We ran r2SCAN+U on AgMgNiF6 [C2/c] and found that its B/G ratio is 2.88, its speed of sound (longitudinal) is 5.09 km/s, its S-wave velocity V_S is 2.48 km/s, its average elastic wave velocity v_m is 2.78 km/s, its Debye temperature θ_D is 359 K and its κ_ph,min is 1.0 W/m-K.